1. TiWHf2O8 (Immm, No. 71): SevenNet-l3i5 (machine-learned potential) lowest Γ-point phonon frequency excluding acoustic modes (imaginary reported as negative) -104.2 cm^-1
2. InAl3N2As2 (P3m1): DFT (PBEsol) lowest Γ-point phonon frequency excluding acoustic modes (imaginary reported as negative) 50.41 cm^-1
3. Co4Ir3 (P-1, No. 2): MACE-MPA-0 (machine-learned potential) lowest Γ-point phonon frequency excluding acoustic modes (imaginary reported as negative) 85.18 cm^-1
4. InAu4Pd (C2/m, No. 12): PET-MAD-S 1.6 (machine-learned potential) lowest Γ-point phonon frequency excluding acoustic modes (imaginary reported as negative) 59.19 cm^-1
5. CaCo2BP (I4mm): DFT (PBEsol) lowest Γ-point phonon frequency excluding acoustic modes (imaginary reported as negative) 189.2 cm^-1
6. ZnRu2La6 (C2/m, No. 12): MACE-MPA-0 (machine-learned potential) lowest Γ-point phonon frequency excluding acoustic modes (imaginary reported as negative) 18.82 cm^-1
7. Mg5Au4Ge (P4/mmm): MACE-MPA-0 (machine-learned potential) lowest Γ-point phonon frequency excluding acoustic modes (imaginary reported as negative) 32.49 cm^-1
8. Y5P4S (I4/m, No. 87): SevenNet-0 (machine-learned potential) lowest Γ-point phonon frequency excluding acoustic modes (imaginary reported as negative) 104.6 cm^-1
9. Bi2SO6 (C2/c, No. 15): MACE-MPA-0 (machine-learned potential) lowest Γ-point phonon frequency excluding acoustic modes (imaginary reported as negative) 55.85 cm^-1
10. SnAg5Sc6 (Immm, No. 71): DFT (PBEsol) lowest Γ-point phonon frequency excluding acoustic modes (imaginary reported as negative) 31.09 cm^-1
11. Sn2Ag8Mg (C2/m, No. 12): DFT (PBEsol) lowest Γ-point phonon frequency excluding acoustic modes (imaginary reported as negative) 61.49 cm^-1
12. YMnGe (P4/nmm): DFT (r2SCAN) (remark: doubtful) lowest Γ-point phonon frequency excluding acoustic modes (imaginary reported as negative) 109.6 cm^-1
13. Ga2HfY2 (P4/mbm, No. 127): DFT (PBEsol) lowest Γ-point phonon frequency excluding acoustic modes (imaginary reported as negative) 56.71 cm^-1
14. Ti2AlO5 (Cmcm): DFT (PBEsol) lowest Γ-point phonon frequency excluding acoustic modes (imaginary reported as negative) 139.3 cm^-1
15. La2Mg3Ba (P4/mmm, No. 123): DFT (PBEsol) lowest Γ-point phonon frequency excluding acoustic modes (imaginary reported as negative) 60.13 cm^-1
16. Bi2MgF12 (P-1, No. 2): rVV10 lowest Γ-point phonon frequency excluding acoustic modes (imaginary reported as negative) 62.86 cm^-1